Within DFT (LDA), ZnNi₂V (space group P4/mmm) (in the VRu₂Zn lattice) is found to have an electronic density of states near the Fermi level (within about 0.2 eV) of 1.336 states/eV per atom, a Fermi-surface average of vF of 2.121 10⁵ m/s, a spin polarization near the Fermi level of 14.09 % and a maximum local spin moment of 0.599 μ_B.
ordered CdSe₀.₂Te₀.₈ (space group Imm2) was studied in DFT-PBEsol, where its me* equals 0.05 mₑ.
Within DFT-r2SCAN, Li₃Cl₂At (space group Imm2) (under biaxial strain of +2.4% in the (001) plane, other dimensions fixed) is found to have a low-frequency dielectric constant of 5.8.
InCu₆Cd (space group P-6m2) was studied in DFT-r2SCAN, where its ρ equals 9.245 g/cm3, its mean nearest-neighbour distance equals 2.582 Å, its lattice parameter a equals 5.392 Å, its c-axis length equals 4.341 Å and its average Cd-site bond length (12 nearest neighbors) equals 2.710 Å.